| compound | space group | system | functional | remark | result |
|---|---|---|---|---|---|
| 3C-SiC | - | Ti on the Si site, neutral, defect concentration 1 × 10²⁰ cm⁻³ | HSE06 (partly with r²SCAN force constants) + T-matrix and Boltzmann transport | the same calculation in r2SCAN missed its lab check; may not be converged in the phonon mesh; from a small supercell, whose images affect the defect strongly | lattice thermal conductivity at 300 K (free paths limited by boundaries to 20 nm) 32.1 W/(m K); lattice thermal conductivity at 300 K (free paths limited by boundaries to 100 nm) 74.6 W/(m K); lattice thermal conductivity at 300 K (free paths limited by boundaries to 1000 nm) 141 W/(m K) |
| C | Fd-3m | N on C's site, charge -1, no free-carrier scattering | HSE06 (partly with r²SCAN force constants) + T-matrix and Boltzmann transport | the same calculation in r2SCAN missed its lab check on dopants that give free carriers; from a small supercell, whose images affect the defect strongly | lattice thermal conductivity at 300 K (1e17 defects/cm³) 2610 W/(m K); lattice thermal conductivity at 300 K (1e18 defects/cm³) 2530 W/(m K); lattice thermal conductivity at 300 K (1e19 defects/cm³) 2030 W/(m K); lattice thermal conductivity at 300 K (1e20 defects/cm³) 1030 W/(m K); lattice thermal conductivity at 300 K (1e21 defects/cm³) 397 W/(m K) |
| corundum-type Ga2O3 | - | N on the O site, charge state -1, free-carrier scattering neglected, defect concentration 1 × 10²⁰ cm⁻³, directionally averaged | r²SCAN + T-matrix and Boltzmann transport | this method missed its lab check on dopants that give free carriers; the defect's scattering is probably a little low | lattice thermal conductivity at 300 K (with only the defect's force-constant change) 16.0 W/(m K) |
| monoclinic ZrO2 | P21/c | C on the Zr site, q = 0, C displaced into an interstitial–vacancy-like geometry, n_def = 1 × 10²⁰ cm⁻³, isotropic average | HSE06 (partly with r²SCAN force constants) + T-matrix and Boltzmann transport | the same calculation in r2SCAN missed its lab check; the host's anharmonic force constants fit less well than usual | lattice thermal conductivity at 300 K (free paths limited by boundaries to 20 nm) 4.17 W/(m K); lattice thermal conductivity at 300 K (free paths limited by boundaries to 100 nm) 5.80 W/(m K); lattice thermal conductivity at 300 K (free paths limited by boundaries to 1000 nm) 7.64 W/(m K) |
| zinc-blende InP | F-43m | Cd on the In site, defects of charge -1, ignoring scattering from mobile carriers | PBEsol (partly with r²SCAN force constants) + T-matrix and Boltzmann transport | the same calculation in r2SCAN missed its lab check on dopants that give free carriers; the defect's scattering is probably a little low | lattice thermal conductivity at 300 K (1e17 defects/cm³) 51.1 W/(m K); lattice thermal conductivity at 300 K (1e18 defects/cm³) 50.9 W/(m K); lattice thermal conductivity at 300 K (1e19 defects/cm³) 48.9 W/(m K); lattice thermal conductivity at 300 K (1e20 defects/cm³) 38.0 W/(m K); lattice thermal conductivity at 300 K (1e21 defects/cm³) 20.8 W/(m K) |
| wurtzite AlN | P63mc | As on the Al site, defect charge -2, with off-site relaxation of As, no phonon scattering by electrons or holes, mean over crystal directions | PBEsol (partly with r²SCAN force constants) + T-matrix and Boltzmann transport | the same calculation in r2SCAN missed its lab check on dopants that give free carriers; the defect's scattering is probably a little low; rough, as it's largely extrapolated to long waves; from a small supercell, whose images affect the defect strongly | lattice thermal conductivity at 300 K (1e21 defects/cm³) 23.8 W/(m K) |
| zinc-blende Ge0.5Si0.5 | F-43m | Cr on the Ge site, ordered configuration, charge state 0, spin S = 2/2, n_def = 1 × 10²⁰ cm⁻³ | HSE06 (partly with r²SCAN force constants) + T-matrix and Boltzmann transport | the same calculation in r2SCAN missed its lab check; leaves out scattering by the defect's spin or reorientation; from a small supercell, whose images affect the defect strongly; the real, disordered material conducts heat much less well | lattice thermal conductivity at 300 K (with only the defect's mass change) 118 W/(m K); lattice thermal conductivity at 300 K (with only the defect's force-constant change) 51.9 W/(m K) |
| zinc-blende BP | F-43m | In on the B site, neutral, defect concentration 1 × 10²⁰ cm⁻³ | PBEsol (partly with r²SCAN force constants) + T-matrix and Boltzmann transport | the same calculation in r2SCAN missed its lab check; from a small supercell, whose images affect the defect strongly | lattice thermal conductivity at 300 K (free paths limited by boundaries to 20 nm) 25.7 W/(m K); lattice thermal conductivity at 300 K (free paths limited by boundaries to 100 nm) 55.7 W/(m K); lattice thermal conductivity at 300 K (free paths limited by boundaries to 1000 nm) 88.1 W/(m K) |
| cubic BAs | F-43m | Ru on B's site, charge +1, no free-carrier scattering | PBEsol (partly with r²SCAN force constants) + T-matrix and Boltzmann transport | the same calculation in r2SCAN missed its lab check on dopants that give free carriers; from a small supercell, whose images affect the defect strongly | lattice thermal conductivity at 300 K (1e17 defects/cm³) 1230 W/(m K); lattice thermal conductivity at 300 K (1e18 defects/cm³) 1080 W/(m K); lattice thermal conductivity at 300 K (1e19 defects/cm³) 546 W/(m K); lattice thermal conductivity at 300 K (1e20 defects/cm³) 151 W/(m K); lattice thermal conductivity at 300 K (1e21 defects/cm³) 46.0 W/(m K) |
| β-Si3N4 | P63/m | Ca on Si's site, charge -2, no free-carrier scattering, averaged over directions | PBEsol (partly with r²SCAN force constants) + T-matrix and Boltzmann transport | the same calculation in r2SCAN missed its lab check on dopants that give free carriers; the defect's scattering is probably a little low; rough, as it's largely extrapolated to long waves; this method makes the pure crystal's conductivity far too high | lattice thermal conductivity at 300 K (1e21 defects/cm³) 15.6 W/(m K) |
| 3C-GaP | - | O on the P site, defects of charge -1 at 1 × 10²⁰ cm⁻³, no scattering by free electrons or holes | PBEsol (partly with r²SCAN force constants) + T-matrix and Boltzmann transport | the same calculation in r2SCAN missed its lab check on dopants that give free carriers; the defect's scattering is probably a little low; from a small supercell, whose images affect the defect strongly | lattice thermal conductivity at 300 K (free paths limited by boundaries to 20 nm) 6.09 W/(m K); lattice thermal conductivity at 300 K (free paths limited by boundaries to 100 nm) 12.7 W/(m K); lattice thermal conductivity at 300 K (free paths limited by boundaries to 1000 nm) 24.5 W/(m K) |
| bixbyite In2O3 | Ia-3 | interstitial Zn, charge +2, no free-carrier scattering | HSE06 (partly with r²SCAN force constants) + T-matrix and Boltzmann transport | the same calculation in r2SCAN missed its lab check on dopants that give free carriers; the defect's scattering is probably a little low; rough, as it's largely extrapolated to long waves | lattice thermal conductivity at 300 K (1e21 defects/cm³) 4.56 W/(m K) |